Calculated properties

We ran r2SCAN+rVV10 on Sc5AsTe5 in C2/m and found that its Sc–As nearest-neighbor distance is 2.68 Å and its Sc–Te nearest-neighbor distance is 2.85 Å.
When SnSbSe2Br in P2_1/m is calculated with r2SCAN+rVV10, the Sb–Se nearest-neighbor distance is 2.58 Å, the Sn–Se nearest-neighbor distance is 2.79 Å and the Sb–Br nearest-neighbor distance is 2.91 Å.
When Sb2OSe2 in C2/m is calculated with r2SCAN+rVV10, the Sb–O nearest-neighbor distance is 2.02 Å and the Sb–Se nearest-neighbor distance is 2.58 Å.
When CoPt3 in Pm-3m is calculated with r2SCAN, the Co–Pt nearest-neighbor distance is 2.74 Å.